Compound & Space group & System & Method & Remark & Result \\
\hline
TaW3S4Se4 & Cm & Sb substituting for Se (site 4 of 4), 1 in 8 & HSE06+D3(BJ) & - & density of states within about 0.4 eV of the Fermi energy 0.164 states/eV per atom \\
PtSn$_{2}$TaSe$_{8}$ & #156 & P$_{Se}$ (site 5 of 8), substitution level 1/32 & vdW-DF-cx & - & density of states within about 0.4 eV of the Fermi energy 0.280 states/eV per atom \\
BiAg$_{14}$Au & #38 & - & LDA & - & density of states within about 0.4 eV of the Fermi energy 0.299 states/eV per atom \\
Ga$_{4}$AuPd$_{3}$Sr$_{2}$ & #115 & - & N12 & - & density of states within about 0.4 eV of the Fermi energy 0.508 states/eV per atom \\
Ir$_{2}$MnHf$_{3}$ & #123 & neutral B$_{i}$, 24-atom simulation cell & r²SCAN & - & density of states within about 0.4 eV of the Fermi energy 0.457 states/eV per atom \\
Ni$_{4}$SrO$_{8}$ & #166 & - & r²SCAN & - & density of states within about 0.4 eV of the Fermi energy 0.489 states/eV per atom; spin polarisation in the vicinity of the Fermi level 43.85 %; maximum site-projected spin moment 1.449 μB \\
Hf3RhCoCuAl3 & P-6 & neutral Rh-on-Al antisite, 27-atom cell & r²SCAN & - & density of states within about 0.4 eV of the Fermi energy 0.476 states/eV per atom \\
BaTiBi3 & P63/mmc & - & r2SCAN+rVV10 & - & density of states within about 0.4 eV of the Fermi energy 0.583 states/eV per atom \\
L12 Cu$_{3}$Au & #221 & In$_{Cu}$, 4.17% In doping & GGA-PBEsol & - & density of states within about 0.4 eV of the Fermi energy 0.306 states/eV per atom \\
Cu6Zn5Al & C2/m & - & GGA-PBEsol & - & density of states within about 0.4 eV of the Fermi energy 0.229 states/eV per atom \\
SnIn$_{3}$Zn$_{4}$Ba$_{2}$ & #115 & - & WC & - & density of states within about 0.4 eV of the Fermi energy 0.411 states/eV per atom \\
Cr2GaC MAX phase & P63/mmc & Cu substituting for Cr, 1 in 16 & r²SCAN & doubtful & density of states within about 0.4 eV of the Fermi energy 0.533 states/eV per atom; spin polarisation in the vicinity of the Fermi level 43.46 %; net spin magnetisation per cell 15.16 μB; maximum site-projected spin moment 2.332 μB \\
LaMg$_{2}$ & #194 & neutral V$_{Mg}$ (site 1 of 2), 36-atom simulation cell & LDA & - & density of states within about 0.4 eV of the Fermi energy 1.074 states/eV per atom \\
AlZr$_{3}$S & #63 & Hf$_{Zr}$ (15-fold site), substitution level 1/18 & GGA-PBEsol & - & density of states within about 0.4 eV of the Fermi energy 0.686 states/eV per atom \\
TiCo2P2 & P-3m1 & Fe substituting for Co, 25% Fe & LDA & - & density of states within about 0.4 eV of the Fermi energy 0.805 states/eV per atom \\
Sc$_{5}$Sb$_{3}$S & #193 & - & r2SCAN+SOC & - & density of states within about 0.4 eV of the Fermi energy 0.681 states/eV per atom \\
Al$_{4}$Pd$_{2}$RhLa & #166 & - & SG4 & - & density of states within about 0.4 eV of the Fermi energy 0.494 states/eV per atom \\
LaCoIn5 & P4/mmm & Zr substituting for La, 1 in 4 & GGA-PBEsol & - & density of states within about 0.4 eV of the Fermi energy 0.466 states/eV per atom \\
Ni$_{3}$Pt$_{3}$Hf$_{2}$ & #194 & - & AM05 & - & density of states within about 0.4 eV of the Fermi energy 0.216 states/eV per atom \\
Hf$_{3}$P & #82 & Ti$_{Hf}$ (14-fold site), 8.33% Ti doping & HSE & - & density of states within about 0.4 eV of the Fermi energy 0.456 states/eV per atom \\
Mg6In2N & P4/mmm & neutral Ne interstitial, 36-atom cell & GGA-PBEsol & - & density of states within about 0.4 eV of the Fermi energy 0.326 states/eV per atom \\
AuHf$_{4}$GeN$_{2}$ & #187 & neutral V$_{Au}$, 32-atom simulation cell & WC & - & density of states within about 0.4 eV of the Fermi energy 0.434 states/eV per atom \\
Nb$_{4}$B$_{2}$SnAs & #187 & - & r²SCAN & - & density of states within about 0.4 eV of the Fermi energy 0.340 states/eV per atom \\
Na3N & Pm-3m & neutral Na vacancy, 32-atom cell & r²SCAN & - & density of states within about 0.4 eV of the Fermi energy 0.767 states/eV per atom \\
HfWSi & Pnma & Ga substituting for W, 1 in 8 & MS-PBEl & - & density of states within about 0.4 eV of the Fermi energy 0.402 states/eV per atom \\
ZrNb3C4 & R-3m & B substituting for C (next to 3 Nb and 3 Zr), 1 in 16 & r²SCAN & - & density of states within about 0.4 eV of the Fermi energy 0.323 states/eV per atom \\
Bi$_{3}$Ca$_{4}$Ba$_{2}$F$_{2}$ & #139 & neutral H$_{i}$, 33-atom simulation cell & vdW-DF3-opt1 & - & density of states within about 0.4 eV of the Fermi energy 0.470 states/eV per atom \\
Y8Pt3PSe4 & R-3m & Pb substituting for Pt, 1 in 6 & MS-PBEl & - & density of states within about 0.4 eV of the Fermi energy 0.573 states/eV per atom \\
In$_{8}$ZnAg$_{3}$ & #221 & - & r2SCAN+D4 & - & density of states within about 0.4 eV of the Fermi energy 0.364 states/eV per atom \\
HgPd$_{5}$Se & #123 & I$_{Se}$, substitution level 1/4 & optB88-vdW & - & density of states within about 0.4 eV of the Fermi energy 0.408 states/eV per atom \\
Zn$_{8}$Ca$_{3}$Sr & #156 & neutral H$_{i}$, 36-atom simulation cell & r2SCAN+SOC & - & density of states within about 0.4 eV of the Fermi energy 0.413 states/eV per atom \\
Hf$_{2}$Ti$_{5}$C$_{2}$N$_{5}$ & #2 & neutral V$_{N}$ (next to 3 Hf and 3 Ti), 28-atom simulation cell & LDA & - & density of states within about 0.4 eV of the Fermi energy 0.350 states/eV per atom \\